Simulation summary

hexagonal Al3Ta4 (P6/mmm), neutral Ta on the Al site (TaAl), 28-atom cell, Al-rich growth conditions; DFT-PBEsol; formation enthalpy 1.02 eV
BaRhIrSn2 (P4/nmm), (100) surface, 9.2 Å film; DFT-HSE06; near-Fermi-level density of states (DOS, window half-width ≈ 0.2 eV) 0.452 states/eV per atom
rhombohedral AlFeMnMoV (R3m); HISS; theoretical band gap E_g 0.00 eV
Ca2Ni3O8 (C2/m); HSEsol; theoretical band gap E_g 2.47 eV
triclinic Hg2Zn2Cd2S5Te (P1); DFT-PBEsol; ΔH_f -0.48 eV per atom
rhombohedral Sb3Te2 (R-3m), neutral missing Sb atom (VSb) (6-fold site), 65-atom cell, Te-rich growth conditions; MACE-MPA-0 (machine-learned potential) (remark: doubtful: it relaxed to a cell whose proportions differ from the given one's by over 8%); formation enthalpy 0.98 eV
Sn3SiGe4C8 (Fmm2); DFT-HSE06; ΔH_f 0.49 eV per atom
tetragonal AlAg3Au4 (P4/mmm), (110) surface plane, 4.2-Å-thick slab; optB88-vdW (remark: doubtful: it includes the strain energy of another functional's geometry); γ_surf 1.03 J m-2
trigonal WNbSi2C4 (P3m1), N substitutional on C (NC) (next to 1 Si and 3 W), 1 of 16 replaced; AM05; near-Fermi-level density of states (DOS, window half-width ≈ 0.4 eV) 0.347 states/eV per atom
orthorhombic Ni4Sc3Ge2Si2 (Immm), Cu substitutional on Ni (CuNi), dopant: Cu, 12.5%; DFT-r2SCAN; near-Fermi-level density of states (DOS, window half-width ≈ 0.4 eV) 0.461 states/eV per atom
monoclinic Y5Se5S2 (C2/m), Te substitutional on S (TeS), 1 of 6 replaced; HSE12; near-Fermi-level density of states (DOS, window half-width ≈ 0.4 eV) 0.128 states/eV per atom
monoclinic BaTiO3 (barium titanate) (P21/m), (001) surface plane, 18.9-Å-thick slab; PET-OMat-S (machine-learned potential); γ_surf 0.32 J m-2
MgCdZn2O4 (Pmm2), Al substituting for Zn, 1 in 8; DFT-HSE06 (remark: doubtful: it includes the strain energy of another functional's geometry); substitution energy E_sub -2.93 eV
cubic IrTa3 (Pm-3n), Mn substitutional on Ta (MnTa), 1 of 24 replaced; DFT-r2SCAN (remark: doubtful); substitution energy E_sub 0.85 eV
tetragonal HgNaPS4 (I-4); PET-OMat-S (machine-learned potential); mean atomic volume 27.9 Å³/atom
B2 MnNi, W substitutional on Mn (WMn), 1 of 16 replaced; DFT-r2SCAN; near-Fermi-level density of states (DOS, window half-width ≈ 0.4 eV) 0.585 states/eV per atom; spin polarization ratio near the Fermi energy -47.96 %; net magnetic moment of the simulation cell (spin only) 72.61 Bohr magnetons; largest atomic spin magnetic moment 3.882 Bohr magnetons
Ba2TaO4 (I4/mmm); DFT-HSE06; theoretical band gap E_g 0.00 eV
trigonal Ga2Fe3Nb (P-3m1), (10-10) surface plane, 7.1-Å-thick slab; PBEsol+DMFT; theoretical band gap E_g 0.00 eV
Ba2PtZn3Ga4 (P-4m2), Ag substituting for Pt, 1 in 4; DFT-HSE06; near-Fermi-level density of states (DOS, window half-width ≈ 0.4 eV) 0.424 states/eV per atom
monoclinic Pd6Ca2Sb (C2/m), (100) surface plane, 19.0-Å-thick slab; DFT-HSE06; near-Fermi-level density of states (DOS, window half-width ≈ 0.2 eV) 0.357 states/eV per atom
GdTaO4 (P2/c); PBE0; theoretical largest eigenvalue gap in the neighborhood of the Fermi level 6.489 eV; theoretical E_gap (HOMO-LUMO) 6.489 eV; largest atomic spin magnetic moment 6.843 Bohr magnetons
kotulskite (palladium monotelluride), (10-10) surface plane, 10.8-Å-thick slab; HSE03 (remark: doubtful: it includes the strain energy of another functional's geometry); γ_surf 0.40 J m-2
CoAg2Al2 (I4mm), Cd substituting for Al (12-fold site), 1 in 10; DFT-PBEsol (remark: doubtful); net magnetic moment of the simulation cell (spin only) 0.000 Bohr magnetons
orthorhombic SrRbCl3 (Pnma), (001) surface plane, 15.2-Å-thick slab; r²SCAN+SOC; theoretical min. direct gap 5.459 eV